Q: What does PBEsol+DMFT give for ZnMoN2 (P63/mmc)?
A: The calculated band gap is 0.76 eV.